- Sc5NSe4 [I4/m]: r2SCAN net magnetization 0.04 μB per atom
- hexagonal FeGe₂In₃Sc₃ [P-62m]: r2SCAN net magnetization 0.00 μB per atom
- tetragonal CuF₁₂Hg₃Rb₄ [I4/mmm]: r²SCAN+U net magnetization 0.05 μB per atom
- tetragonal Ga₂PdV [P4/mmm]: r2SCAN net magnetization 0.00 μB per atom
- orthorhombic Fe₁₀V₂Y [Immm]: r2SCAN net magnetization 1.52 μB per atom [lab value: Fe10V2Y (ThMn12 type, I4/mmm): saturation moment per atom = 1.242 μB (4.2 K)]
- cubic FeK₂NpO₆ [Fm-3m]: r²SCAN+U net magnetization 0.00 μB per atom
- tetragonal F₈Mn₂Pb [I-42m]: r²SCAN+U net magnetization 0.73 μB per atom
- Eu2GeS4 [P21/m]: r2SCAN net magnetization 2.00 μB per atom
- monoclinic Al₂In₂La₃ [C2/m]: r2SCAN net magnetization 0.10 μB per atom
- tetragonal CuF₆LiSc [P4₂nm]: r²SCAN+U net magnetization 0.00 μB per atom
- orthorhombic Co₂PdZn₈ [Immm]: r2SCAN net magnetization 0.00 μB per atom
- monoclinic MnO₈P₂W [P2₁/m]: r²SCAN+U net magnetization 0.00 μB per atom
- monoclinic CsNpRhS₃ [P2₁/m]: r²SCAN+rVV10 net magnetization 0.00 μB per atom
- monoclinic Ta₂Te₄V [C2/m]: r2SCAN net magnetization 0.00 μB per atom
- monoclinic Ca₃Ni₂O₁₄Si₄ [C2/c]: r²SCAN+U net magnetization 0.09 μB per atom
- rhombohedral GdLaN₂ [R-3m]: r2SCAN net magnetization 0.00 μB per atom